First-principles data

Task: estimate the r2SCAN-D4//ωB97X-D3(BJ) result for the gas-phase dissociative electron attachment e⁻ + SnMe3(OMe) → SnMe2(OMe) + CH3⁻ (remark: not checked against measurements).
Answer: E<sub>th</sub> (thermochemical, 0 K) 2.74 eV

Q: What does r2SCAN-D4//ωB97X-D3(BJ) give for the gas-phase dissociative electron attachment e⁻ + Si(NH2)(NMe2)3 → Si(NH2)(NMe2)2⁻ + NMe2 (remark: not checked against measurements)?
A: The E<sub>th</sub> (thermochemical, 0 K) is 3.03 eV.

Task: estimate the r2SCAN-D4//ωB97X-D3(BJ) result for the gas-phase dissociative electron attachment e⁻ + Te(NMe2)(OH) → Te(NMe2) + OH⁻ (remark: not checked against measurements).
Answer: E<sub>th</sub> (thermochemical, 0 K) 0.98 eV

Task: estimate the ωB97M-V//ωB97X-D3(BJ) result for the gas-phase ion-pair formation e⁻ + BH2(OiPr) → BH(OiPr)⁺ + H⁻ + e⁻ (remark: not checked against measurements).
Answer: E<sub>th</sub> (thermochemical, 0 K) 9.56 eV

Q: What does r2SCAN-D4//ωB97X-D3(BJ) give for the dissociative attachment of a free electron to RhBr<sub>4</sub> (gas phase, products RhBr<sub>3</sub>⁻ and Br) (remark: not checked against measurements; a ground state's spin is unsure)?
A: The E<sub>th</sub> (thermochemical, 0 K) is -1.80 eV.

Task: estimate the PBE0-D3(BJ)//ωB97X-D3(BJ) result for electron-impact ion-pair formation from gas-phase AlF(NH<sub>2</sub>) giving Al(NH<sub>2</sub>)⁺ and F⁻ (remark: not checked against measurements).
Answer: E<sub>th</sub> (thermochemical, 0 K) 10.01 eV

Task: estimate the r2SCAN-D4//ωB97X-D3(BJ) result for the gas-phase ion-pair formation e⁻ + SnMe2Br2 → SnMe2Br⁺ + Br⁻ + e⁻ (remark: not checked against measurements).
Answer: E<sub>th</sub> (thermochemical, 0 K) 7.10 eV

Task: estimate the CCSD(T)//ωB97X-D3(BJ) result for the gas-phase dissociative ionization e⁻ + SiHMe(OEt)2 → SiMe(OEt)2 + H⁺ + 2 e⁻ (remark: not checked against measurements).
Answer: E<sub>th</sub> (thermochemical, 0 K) 17.68 eV

Q: What does ωB97M-V//ωB97X-D3(BJ) give for the gas-phase electron-impact dissociative ionization e + LaO(OH) → LaO⁺ + OH + 2e (remark: not checked against measurements)?
A: The E<sub>th</sub> (thermochemical, 0 K) is 9.91 eV.

Task: estimate the PBE0-D3(BJ)//ωB97X-D3(BJ) result for the gas-phase electron-impact dissociative ionization e + RhI(CO)<sub>2</sub> → Rh(CO)<sub>2</sub>⁺ + I + 2e (remark: not checked against measurements; a ground state's spin is unsure).
Answer: E<sub>th</sub> (thermochemical, 0 K) 10.52 eV

Task: estimate the ωB97M-V//ωB97X-D3(BJ) result for the gas-phase electron-impact dissociative ionization e + CF<sub>2</sub>ClI → CF<sub>2</sub>I⁺ + Cl + 2e.
Answer: E<sub>th</sub> (thermochemical, 0 K) 11.45 eV

Q: What does r2SCAN-D4//ωB97X-D3(BJ) give for the gas-phase dissociative ionization e⁻ + WCp(CO)(NO) → WCp(CO) + NO⁺ + 2 e⁻ (remark: not checked against measurements; a ground state's spin is unsure)?
A: The E<sub>th</sub> (thermochemical, 0 K) is 13.86 eV.